Simulation summary

Q: What does optB86b-vdW on r2SCAN geometries give for iridium impurity atoms dissolved in pentatitanium trisilicide (P6_3/mcm) (element-rich limits at μi = μi(pure element) or where a vacancy formation energy reaches zero, other compounds neglected) (remark: the same calculation in r2SCAN missed its lab check)?
A: The activation energy for Ti-vacancy-mediated diffusion at equilibrium under Ti-rich conditions, referenced to the most stable site is 6.77 eV and the Q (V_Ti mechanism, equilibrium, Si-rich, from the most stable site) is 4.20 eV.

Q: What does PBEsol on r2SCAN geometries give for copper impurity atoms dissolved in titanium monosilicide (Pnma) (element-rich limits at μi = μi(pure element) or where a vacancy formation energy reaches zero, other compounds neglected) (remark: the same calculation in r2SCAN missed its lab check)?
A: The activation energy for Ti-vacancy-mediated diffusion at equilibrium under Ti-rich conditions, referenced to the most stable site is 9.61 eV and the Q (V_Ti mechanism, equilibrium, Si-rich, from the most stable site) is 4.64 eV.

Q: What does r2SCAN meta-GGA give for potassium impurity atoms dissolved in RuTi (Pm-3m) (element-rich limits at μi = μi(pure element) or where a vacancy formation energy reaches zero, other compounds neglected) (remark: this method missed its lab check; may not be converged with the cell's size; this route is in doubt)?
A: The Q (V_Ti mechanism, equilibrium, Ru-rich, from the most stable site) is 4.64 eV and the activation energy for Ti-vacancy-mediated diffusion at equilibrium under Ti-rich conditions, referenced to the most stable site is 7.05 eV.